{"formula": "Nb4CuAgAl6", "sg": "C2/m", "xc": "DFT (r2SCAN)", "remark": "without LO-TO splitting", "top optical phonon [cm-1]": 361}
{"formula": "TiCuIn", "sg": "P63/mmc", "xc": "DFT (PBEsol)", "remark": "without LO-TO splitting", "top optical phonon [cm-1]": 247}
{"formula": "Be3Zn2SeTe4", "sg": "R3m", "case": "-0.75% [11-20] uniaxial strain", "xc": "DFT (r2SCAN)", "remark": "without LO-TO splitting", "top optical phonon [cm-1]": 519}
{"formula": "Al6AsP2Sb3", "sg": "C2/m", "xc": "DFT (r2SCAN)", "remark": "without LO-TO splitting", "top optical phonon [cm-1]": 312}
{"formula": "Ca3PbF8", "sg": "Pm-3m", "xc": "DFT (r2SCAN)", "remark": "without LO-TO splitting", "top optical phonon [cm-1]": 397}
{"formula": "Al3NP2", "sg": "Imm2", "case": "at a pressure of 15 GPa", "xc": "DFT (PBEsol)", "remark": "without LO-TO splitting", "top optical phonon [cm-1]": 750}
{"formula": "AsNO", "sg": "Cc", "case": "cell parameters taken from PNO", "xc": "DFT (PBEsol)", "remark": "without LO-TO splitting", "top optical phonon [cm-1]": 961}
{"formula": "Heusler TiRu2Al", "sg": "Fm-3m", "xc": "DFT (PBEsol)", "remark": "without LO-TO splitting", "top optical phonon [cm-1]": 331}